formula	symmetry	system	functional	average bond length from K to its 10 closest atoms [Å]
Cl₅KRbTi	Pmm2	m/n superlattice, m = 2, n = 2	r2SCAN	3.462
AgCsF₅K	Pmmm	m/n superlattice, m = 3, n = 3	r2SCAN	2.982